When InY3N (space group Pm-3m) (+0.75% biaxial strain in the (001) plane) is calculated with PET-OMat-S (machine-learned potential), the wavenumber of the lowest-lying optical phonon at the Brillouin zone centre (negative if imaginary) is 106.7 1/cm.
When MoB2 (molybdenum diboride) (space group I41/amd) is calculated with PBEsol, the wavenumber of the lowest-lying optical phonon at the Brillouin zone centre (negative if imaginary) is 154.5 1/cm, the basal-plane resistivity due to electron-phonon scattering at room temperature is 20.87 μΩ-cm, the 300 K lattice-scattering resistivity along c is 43.51 μΩ-cm, the electron-phonon coupling strength λ is 1.202 and the mean free path le of conduction electrons at room temperature is 2.711 nm. In the lab, MoB2 (hexagonal, P6/mmm) shows a resistivity of 45 μΩ cm. In the lab, MoB2 (phase not stated) shows a resistivity of 45 μΩ cm (293 K).
We ran PBEsol on MgBa2N6C6O6 (space group R-3) and found that its wavenumber of the lowest-lying optical phonon at the Brillouin zone centre (negative if imaginary) is 83.17 1/cm.
We ran r2SCAN on CaAg2 (space group Imma) (-1.5% biaxial strain in the (010) plane) and found that its wavenumber of the lowest-lying optical phonon at the Brillouin zone centre (negative if imaginary) is 54.61 1/cm.
When CuNiY (space group P-6m2) is calculated with PBEsol, the wavenumber of the lowest-lying optical phonon at the Brillouin zone centre (negative if imaginary) is 119.3 1/cm.
We ran SevenNet-l3i5 (machine-learned potential) on AgBaOH (space group P4/nmm) (remark: doubtful: it relaxed to a cell whose proportions differ from the given one's by over 8%) and found that its wavenumber of the lowest-lying optical phonon at the Brillouin zone centre (negative if imaginary) is -269.8 1/cm.
We ran SOGGA on Pt7Co (space group Fm-3m) and found that its wavenumber of the lowest-lying optical phonon at the Brillouin zone centre (negative if imaginary) is 79.91 1/cm.
We ran SevenNet-l3i5 (machine-learned potential) on ZnPdSb2 (space group P-3m1) and found that its wavenumber of the lowest-lying optical phonon at the Brillouin zone centre (negative if imaginary) is 58.71 1/cm.
We ran PBEsol on Pb2CdS3 (space group Immm) (on the lattice of MgPb2S3) and found that its wavenumber of the lowest-lying optical phonon at the Brillouin zone centre (negative if imaginary) is 23.00 1/cm.
We ran r2SCAN on Ta2O5 (ditantalum pentoxide) (space group Pbam) and found that its wavenumber of the lowest-lying optical phonon at the Brillouin zone centre (negative if imaginary) is 45.94 1/cm, its average κL at room temperature is 3.307 W/m-K and its isotopically pure lattice thermal conductivity κ_pure at room temperature, averaged over x, y and z is 3.309 W/m-K. In the lab, Ta2O5 (phase not stated) shows a thermal conductivity of 0.12 W/(m K) (cross-plane, 0.5-2.0 um sputtered film on silicon).
When In2Se (diindium selenide) (space group P-3m1) (on the lattice of In2Te) is calculated with r2SCAN, the wavenumber of the lowest-lying optical phonon at the Brillouin zone centre (negative if imaginary) is 53.40 1/cm.
When WRu3O8 (space group Immm) is calculated with PET-OMat-S (machine-learned potential), the wavenumber of the lowest-lying optical phonon at the Brillouin zone centre (negative if imaginary) is -80.84 1/cm.
When Mg6CdZn2W3 (space group Fmmm) is calculated with PBEsol, the wavenumber of the lowest-lying optical phonon at the Brillouin zone centre (negative if imaginary) is 26.46 1/cm.
When K2TeCl4I2 (space group I4/m) is calculated with r2SCAN, the wavenumber of the lowest-lying optical phonon at the Brillouin zone centre (negative if imaginary) is 28.70 1/cm, the mean clamped-ion dielectric constant is 3.618, the mean long-wavelength refractive index is 1.902 and the ne − no is 0.288.
When PbSnCd2Ge2P2As2 (space group P1) (+0.8% biaxial strain in the (100) plane) is calculated with r2SCAN, the wavenumber of the lowest-lying optical phonon at the Brillouin zone centre (negative if imaginary) is 37.42 1/cm.
When Nb2O2IBr3 (space group P1) (+3% uniaxial strain along [010], other dimensions held) is calculated with r²SCAN+D3(BJ), the wavenumber of the lowest-lying optical phonon at the Brillouin zone centre (negative if imaginary) is 62.87 1/cm.
We ran PET-OMAD-S (machine-learned potential) on Al4Ni3Fe (space group P4/mmm) (-1.2% biaxial strain in the (100) plane) and found that its wavenumber of the lowest-lying optical phonon at the Brillouin zone centre (negative if imaginary) is 122.5 1/cm.
We ran SevenNet-l3i5 (machine-learned potential) on YEu4Ba (space group P4/mmm) (on the lattice of BaEu4Ca) and found that its wavenumber of the lowest-lying optical phonon at the Brillouin zone centre (negative if imaginary) is 25.58 1/cm.
We ran MACE-MPA-0 (machine-learned potential) on GaInMg4P2N8 (space group Pm) and found that its wavenumber of the lowest-lying optical phonon at the Brillouin zone centre (negative if imaginary) is 116.4 1/cm.
We ran Stillinger-Weber (force field) on Cd3Zn2STe4 (space group Cm) (-3.6% biaxial strain in the (010) plane) and found that its wavenumber of the lowest-lying optical phonon at the Brillouin zone centre (negative if imaginary) is 58.64 1/cm.
We ran MACE-MPA-0 (machine-learned potential) on CGeSi6 (space group Cm) and found that its wavenumber of the lowest-lying optical phonon at the Brillouin zone centre (negative if imaginary) is 101.7 1/cm.
When ordered In0.625Al0.375P (space group Cm) is calculated with MACE-MPA-0 (machine-learned potential), the wavenumber of the lowest-lying optical phonon at the Brillouin zone centre (negative if imaginary) is 51.85 1/cm.
We ran HSE12s on HfCu2As2 (space group P-3m1) and found that its wavenumber of the lowest-lying optical phonon at the Brillouin zone centre (negative if imaginary) is 92.53 1/cm.
When PbBrI (space group R-3m) (at 3 GPa) is calculated with r²SCAN+D3(BJ), the wavenumber of the lowest-lying optical phonon at the Brillouin zone centre (negative if imaginary) is 26.75 1/cm.